Computed values

Task: estimate the r2SCAN+rVV10//rev-vdW-DF2 result for the reaction Cu(P(CH3)3)(acac)* → Cu(CH3C(O)CHC(CH2)O)(P(CH3)3)* + H* on Al/Cu-terminated θ-CuAl2(101) (acac: acetylacetonate) (remark: the same calculation in rev-vdW-DF2 missed its lab check; only an estimate, as no saddle converged).
Answer: E_TS − E_IS, with the adsorbed reactant as initial state 0.72 eV and transition-state energy relative to the gas-phase reactant -2.32 eV

Task: estimate the harmonic transition-state theory on RPBE//rev-vdW-DF2 result for adsorbed AlHCl → adsorbed AlH + adsorbed Cl on η2-CuAl(001) with Al/Cu termination, lattice axes labelled so that b < c < a (remark: the saddle has no imaginary mode on a rigid slab).
Answer: lg(k_fwd/s⁻¹) at 200 °C 6.7, lg(k_fwd/s⁻¹) at 300 °C 7.6, lg(k_fwd/s⁻¹) at 400 °C 8.2 and log10 of the site-normalized backward rate constant in s⁻¹ at unit coverages, 300 °C 7.8

Q: What does r2SCAN+rVV10 give for anatase-type TiO2 doped with 1 Ti-site W and 2 O-site N per 16 formula units (min-energy config. found, stress = 0, SG Pm) (remark: not checked against measurements)?
A: The smallest lattice constant is 3.765 Å, the median cell edge length is 3.817 Å, the max(a, b, c) is 9.522 Å, the formula-unit volume is 34.21 Å3 and the maximum atomic displacement from ideal positions is 0.26 Å.

Task: estimate the r2SCAN+rVV10 result for Si(111) with a full OH monolayer on the surface Si atoms, after 0.9 nm⁻² of the OH have been replaced by F (surface unit cell of 1.15 nm²).
Answer: initial mean Bader charge of surface Si later bonded to 1 added F 0.87 e, mean net atomic charge (Bader) after modification, surface Si with 1 added F neighbours 0.75 e, ⟨d(Si–Si)⟩ of the intact back bonds before modification for surface Si bonded to 1 of the added F atoms 2.351 Å and ⟨d(Si–Si)⟩ of the intact back bonds after modification for surface Si bonded to 1 of the added F atoms 2.347 Å

Q: What does r2SCAN give for C on Si's site next to interstitial H in alpha-quartz SiO2 (P3221) (net spin 0 μB at charge +1 and 1 μB at charge 0, in a metastable form at charge 0) (remark: one charge is never the lowest (negative U); one vibration describes it poorly; from an extrapolated curve; such barriers missed their lab check, and real ones can be far lower)?
A: The classical barrier to electron trapping by the defect in charge state +1, from configuration-coordinate curves is 0.10 eV.

Task: estimate the optB88-vdW//rev-vdW-DF2 result for SiH2CH3 adsorbed on Ni-terminated δ-Ni2Si(100) (axes b < a < c) precovered with 22.9 Ni per nm² (1.05 nm² surface supercell) (remark: the same calculation in rev-vdW-DF2 missed its lab check on clean surfaces).
Answer: formation energy referenced to gas-phase CH4, SiH4 and H2 -2.01 eV and ΔE_ads relative to the clean surface (positive = weaker adsorption) -0.48 eV

Task: estimate the RPBE//rev-vdW-DF2 result for the reaction cyclo[CH2CH2CH2CH2CH2CH]* → cyclo[CH2CH2CH2CH2CHCH]* + H* on Si/Ti-terminated Ti5Si3(0001) (remark: not checked against measurements; the program warned about an electronic state).
Answer: ΔE of reaction with adsorbates at infinite separation -0.39 eV

Task: estimate the PBEsol on HSE06 geometries result for Y_Hf in hafnium oxide (HfO2) (Pca2_1, no. 29) (charge 0, spin 1/2, about C1 symmetry, nucleus: Hf with 7 O at 2.09 to 2.21 Å, 2.13 Å from the atom with the most spin) (remark: a lower, rearranged state exists; the defect's images may have set the spin's place; the electron may be partly the host's own; the isotropic part lacks core polarization).
Answer: A_iso(¹⁷⁷Hf) -13.0 MHz and ¹⁷⁷Hf anisotropic hyperfine parameter b (A∥ = a + 2b) -0.37 MHz